First-principles data

## theta-Al2O3, diffusion of interstitial Ga, path: the lowest for long-range travel along one line, charge +1
PBEsol results
remark: not checked against measurements
migration energy ΔEm: 0.49 eV